According to r²SCAN, a neutral vacant Mg site in trirutile magnesium tantalate (μ_Mg at the Mg-rich limit) has an unrelaxed defect formation energy of 10.63 eV and a net magnetic moment change Δμ of 0.0 Bohr magnetons.
According to r²SCAN, a neutral vacant La site in LaPd2Si2 [#139] (μ_La at the La-rich limit) has an unrelaxed defect formation energy of 4.94 eV and a net magnetic moment change Δμ of 0.0 Bohr magnetons.